Simulation summary

NiFe(BO₃)₂ (R3̄) by r2SCAN+U => plasma frequency ωp 2.03 eV, √⟨v_F²⟩ 2.84 ×10⁵ m/s, ρ0 × λ 34.6 ×10⁻¹⁶ Ω m², smallest intraband plasma frequency 1.75 eV, maximum plasma frequency 2.16 eV, best-axis ρλ 31.5 ×10⁻¹⁶ Ω m²
Ba₂Sr₂In₃ (R3̄m) by r²SCAN => plasma frequency ωp 1.63 eV, √⟨v_F²⟩ 2.94 ×10⁵ m/s, ρ0 × λ 60.1 ×10⁻¹⁶ Ω m², smallest intraband plasma frequency 1.54 eV, maximum plasma frequency 1.67 eV, best-axis ρλ 55.9 ×10⁻¹⁶ Ω m²
Ba₈RhPtAg₂ (P2/m) by r²SCAN => plasma frequency ωp 1.74 eV, √⟨v_F²⟩ 3.39 ×10⁵ m/s, ρ0 × λ 57.9 ×10⁻¹⁶ Ω m², smallest intraband plasma frequency 1.62 eV, maximum plasma frequency 1.86 eV, best-axis ρλ 49.1 ×10⁻¹⁶ Ω m²
Hf4SnPN2 (P-6m2) by r²SCAN => plasma frequency ωp 4.61 eV, √⟨v_F²⟩ 7.04 ×10⁵ m/s, ρ0 × λ 16.7 ×10⁻¹⁶ Ω m², smallest intraband plasma frequency 2.86 eV, maximum plasma frequency 5.27 eV, best-axis ρλ 12.9 ×10⁻¹⁶ Ω m²